Calculated properties

We ran DFT-HSE06 on the neutral Si vacancy (site 4 of 6) in GeSi₆C₆Sn [Cm, No. 8] (42-atom host supercell) and found that its DOS near E_F (about ±0.4 eV) is 0.159 states/eV per atom.
We ran DFT-PBEsol on a neutral S vacancy in Nb5S2 [P-1] (28-atom cell) and found that its DOS near E_F (about ±0.4 eV) is 0.733 states/eV per atom.
When Co on the Cu site (next to 6 Al and 6 Cu) in Ag₂Cu₂Al₃ [R3m, No. 160] (substitution level 1/8) is calculated with DFT-r2SCAN, the DOS near E_F (about ±0.4 eV) is 0.328 states/eV per atom.
We ran SOGGA11 on a neutral Ga vacancy in RhCoZnGa [F-43m] (32-atom cell) (remark: doubtful) and found that its DOS near E_F (about ±0.4 eV) is 1.109 states/eV per atom.
We ran DFT (LDA) on A15 Nb₃Ge [Pm3̄n, No. 223] and found that its DOS near E_F (about ±0.4 eV) is 1.125 states/eV per atom.
When the neutral K vacancy (site 1 of 2) in K₃TiNb₂O₉ [P3̄m1, No. 164] (30-atom host supercell) is calculated with DFT-PBEsol, the DOS near E_F (about ±0.4 eV) is 0.455 states/eV per atom.
We ran HSEsol on P on the N site in LaNiSiN [P4/nmm, No. 129] (substitution level 1/8) and found that its DOS near E_F (about ±0.4 eV) is 0.348 states/eV per atom.
When Na on the Hf site in HfTiAsP [P6̄m2, No. 187] (substitution level 1/8) is calculated with DFT-PBEsol, the DOS near E_F (about ±0.4 eV) is 0.412 states/eV per atom.
When Hf₃Zr₃In [P6₃/m, No. 176] is calculated with DFT (LDA), the DOS near E_F (about ±0.4 eV) is 1.097 states/eV per atom.
We ran SOGGA on Nb₂O₂F₃ [C2/c, No. 15] and found that its DOS near E_F (about ±0.4 eV) is 0.399 states/eV per atom.
We ran DFT-HSE06 on Pt substituting for Ag in Au6Ag2Zn3 [C2/m] (1 in 6) (remark: doubtful) and found that its DOS near E_F (about ±0.4 eV) is 0.226 states/eV per atom.
When Zn substituting for Mg in MgSn2 [R32] (1 in 8) is calculated with DFT-r2SCAN (remark: doubtful), the DOS near E_F (about ±0.4 eV) is 0.407 states/eV per atom.